- (0 0 1)-oriented tetragonal NaBH4 surface (P4_2/nmc), 14.5 Å thick film: DFT-LDA electron affinity χ 0.94 eV
- ZrSSe, sheet: HSE06 hybrid DFT (remark: doubtful) electron affinity χ 4.88 eV
- orthorhombic PdS2 (Pbca), sheet, 2 layers: rVV10 electron affinity χ 4.72 eV
- In2AlN3, (100) film, around 10 Å in thickness, indices relative to the ordered structure's axes: revTPSS electron affinity χ 4.33 eV
- (1 0 0)-oriented ordered Cd0.4Hg0.6Se0.2Te0.8 surface (Imm2), 9.1 Å thick film: LAK electron affinity χ 4.03 eV
- Al3As2Sb (P3m1), (11-20) surface, 6.2 Å film: HSE06 hybrid DFT electron affinity χ 4.78 eV
- (11-20)-oriented SnGe2Se2Te surface (P3m1), 8.3 Å thick film: GGA-PBEsol electron affinity χ 4.13 eV
- ordered In0.75Ga0.25Te0.25Se0.75 (Cm), sheet, 2-layer slab: PBEsol+D3(BJ) (remark: doubtful) electron affinity χ 4.69 eV
- (0 1 0)-oriented H-LaBO3 surface, 7.7 Å thick film: HSE06 hybrid DFT electron affinity χ 2.01 eV
- TiGe2O6 (C2), (001) surface, 17.3 Å film: r2SCAN+rVV10 electron affinity χ 4.54 eV
- (1 0 0)-oriented ordered InP0.4As0.4Sb0.2 surface (I-4m2), 6.4 Å thick film: revTPSS electron affinity χ 4.62 eV
- rhombohedral SbI3 (R-3), sheet, 2 layers: r2SCAN+D3(BJ) electron affinity χ 3.87 eV